First-principles data

1. AlNiTi<sub>6</sub> (Pm-3), biaxially strained by -0.5% in the (001) plane: HSE06 calculated electronic band gap 0.0 eV
2. langasite-type Sr<sub>3</sub>Al<sub>3</sub>Si<sub>2</sub>NbO<sub>14</sub>: HSE06+BSE E<sub>B</sub> of the lowest-lying direct exciton 2.042 eV, energy of the lowest optically active exciton 3.668 eV, refractive index at 589 nm including excitonic effects 1.813
3. Nb<sub>6</sub>BaO<sub>16</sub> (Amm2): PBEsol (remark: doubtful) harmonic mean of the directional hole effective masses 2.471 mₑ
4. BiYTl<sub>2</sub>S<sub>4</sub> (P2/m): mBJ harmonic mean of the directional hole effective masses 0.528 mₑ
5. Ti2IrPtNi2Zn2 (P-4m2): BLYP mean density of states in a window of roughly ±0.2 eV centred on E<sub>F</sub> 0.637 states/eV per atom
6. ordered Hf<sub>0.5</sub>Zr<sub>0.5</sub>Fe<sub>2</sub> (P-3m1): MACE-MPA-0 (machine-learned potential) (remark: without LO-TO splitting) maximum zone-center phonon frequency (no LO-TO splitting) 265 cm^-1
7. C<sub>12</sub>O<sub>12</sub>Ru<sub>4</sub>S<sub>4</sub> (I-43m), 1.5 GPa: r2SCAN+rVV10 (remark: doubtful) harmonic mean of the directional hole effective masses 5.428 mₑ
8. NS3F (Pc): PBEsol+D3(BJ) effective mass of electrons 1.29 mₑ
9. IrCsF<sub>6</sub> (R-3m), uniaxially strained by +1.5% along [0001]: PBEsol+SOC net spin moment 0.1 μB/atom
10. ZrSc<sub>8</sub>N<sub>6</sub> (R-3), 1.5 GPa: HSE06 volume 14 A^3/atom
11. ZrMgK<sub>2</sub>Se<sub>3</sub>S (Pm): PET-OMat-S (machine-learned potential) volume 26 A^3/atom
12. ZnMoN2 (P63mc): PBEsol mean density of states in a window of roughly ±0.2 eV centred on E<sub>F</sub> 0.038 states/eV per atom
13. Nb<sub>3</sub>SbO<sub>8</sub>F<sub>4</sub> (Pmm2): evGW0@r2SCAN calculated electronic band gap 4.1 eV
14. Zn<sub>6</sub>HgSe<sub>7</sub> (R3m): HSE06 volume 24 A^3/atom
15. U<sub>2</sub>KSe<sub>6</sub> (Immm): HSE06 max. atomic spin moment m<sub>s</sub> 1.911 μB
16. CoTa (Immm): rSCAN calculated electronic band gap 0.0 eV